Calculated properties

Q: What does r²SCAN+D3(BJ) give for CdNaKTe2 (I-4m2, tetragonal)?
A: The E_f is -0.94 eV atom⁻¹.

Task: estimate the LAK result for AlKH2 (Cmcm, orthorhombic) (remark: doubtful).
Answer: hole eff. mass (directional harmonic avg.) 0.368 m_0

Q: What does DFT (LDA) give for rubidium tellurate (I-42m, tetragonal)?
A: The elastic stiffness coefficient c33 is 17.39 GPa, the elastic stiffness coefficient c44 is 1.47 GPa, the VRH Poisson's ratio is 0.439, the polycrystalline longitudinal sound velocity is 2.668 km/s, the polycrystalline transverse sound velocity is 0.879 km/s and the Debye temperature from elastic wave velocities is 98.86 K.

Task: estimate the hybrid DFT (HSE06) result for MoTiSi2 (Pmm2, orthorhombic) (remark: doubtful: it includes the strain energy of another functional's geometry).
Answer: E_f -0.41 eV atom⁻¹

Task: estimate the DFT (r2SCAN) result for PoAlGaO4 (I-4m2).
Answer: low-frequency dielectric constant 8.5

Task: estimate the AM05 result for ScAuS2 (R3m).
Answer: average electron effective mass 0.44 m_0

Q: What does hybrid DFT (HSE06) give for HfZnCu2Se4 (I-4, tetragonal)?
A: The theoretical minimum direct band gap is 2.482 eV and the hole eff. mass (directional harmonic avg.) is 0.717 m_0.

Task: estimate the DFT (PBEsol) result for TaNb3TiN5 (P3m1).
Answer: softest optical mode frequency at q = 0 (negative if unstable) 93.16 cm⁻¹, phonon-limited in-plane resistivity ρab at 300 K 28.72 μΩ-cm, phonon contribution to the c-axis resistivity at 300 K 79.53 μΩ-cm, electron-phonon coupling parameter 0.239 and electronic MFP λe (T = 300 K) 8.895 nm

Q: What does DFT (PBEsol) give for Zr4AuGa (I422)?
A: The volume is 20.1 Å^3/atom.

Task: estimate the DFT (PBEsol) result for KRb5SOTe (P4mm, tetragonal) (remark: without LO-TO splitting).
Answer: ω_max(Γ) 305 cm⁻¹

Q: What does r²SCAN+D3(BJ)-ATM give for chalcopyrite AgGaS2 (I-42d)?
A: The E_f is -0.69 eV atom⁻¹.
Experiment gives AgGaS2 (I-42d) a formation enthalpy of -302.8 kJ/mol (298 K, EMF).

Q: What does DFT (r2SCAN) give for In3BN2P2 (P-4m2, tetragonal) (+1.5% equibiaxial strain in (001), other strain components zero)?
A: The mean distance to the closest neighbouring atom is 2.156 Å, the minimum first-shell distance around B is 2.097 Å and the first-shell B bond distance (max.) is 2.097 Å.

Task: estimate the HISS result for Ti4WC5 (P-6m2, hexagonal).
Answer: average DOS within approximately ±0.2 eV of the Fermi level 0.245 states/eV per atom

Q: What does DFT (PBEsol) give for chalcopyrite ZnGeP2 (I-42d) (-0.5% biaxial strain in the (001) plane)?
A: The low-frequency dielectric constant is 13.8.
In experiments on unstrained ZnGeP2 (chalcopyrite, I-42d), the static permittivity is 11.48.

Q: What does r²SCAN-L give for Zn2AuTa3 (P4/mmm, tetragonal)?
A: The average DOS within approximately ±0.2 eV of the Fermi level is 0.490 states/eV per atom.

Task: estimate the HSE06+D3(BJ) result for Sn4HfS6Se4 (P3m1, trigonal) (under biaxial strain of +0.75% in the (0001) plane).
Answer: theoretical minimum direct band gap 1.698 eV

Q: What does PET-MAD-S 1.6 (machine-learned potential) give for SnTiSe4 (P2221, orthorhombic)?
A: The softest optical mode frequency at q = 0 (negative if unstable) is 40.23 cm⁻¹, the isotropic average of the lattice thermal conductivity tensor at 300 K is 1.135 W/(m K) and the κl,avg (300 K, no isotope scattering) is 1.151 W/(m K).

Task: estimate the N12 result for HfAgZn4 (P4/mmm).
Answer: volume 15.7 Å^3/atom

Q: What does DFT (r2SCAN) give for Mg2Hg3O5 (I4/mmm)?
A: The ρ is 9.415 g/cm^3, the mean distance to the closest neighbouring atom is 2.232 Å, the unit cell dimension a is 3.290 Å, the lattice parameter c is 23.80 Å and the avg. NN distance at the Hg site (6 neighbors) is 2.393 Å.

Q: What does DFT (r2SCAN) give for Nb6C2ON3 (Cm)?
A: The minimum first-shell distance around C is 2.073 Å and the first-shell C bond distance (max.) is 2.198 Å.

Task: estimate the BLYP+D3(BJ) result for MgSrBaB2S6 (Cm, monoclinic) (+2% equibiaxial strain in (100), other strain components zero).
Answer: theoretical minimum direct band gap 1.798 eV

Task: estimate the DFT (LDA) result for RhAgRbKF6 (F-43m, cubic) (remark: doubtful: it includes the strain energy of another functional's geometry).
Answer: excess enthalpy over a mechanical mixture of Fm-3m Rb2AgRhF6 and Fm-3m K2AgRhF6 0.462 meV atom⁻¹

Q: What does hybrid DFT (HSE06) give for Ga7NP6 (I-4m2, tetragonal)?
A: The theoretical minimum direct band gap is 1.643 eV and the hole eff. mass (directional harmonic avg.) is 0.251 m_0.

Q: What does DFT (r2SCAN) give for La2AuGe (Fm-3m)?
A: The average DOS within approximately ±0.2 eV of the Fermi level is 1.200 states/eV per atom, the mean Fermi velocity ⟨vF⟩ is 2.449 10⁵ m/s, the isotropically averaged Drude plasma energy is 3.047 eV and the ⟨ρλ⟩ (orientational average) is 13.78 10⁻¹⁶ Ω m².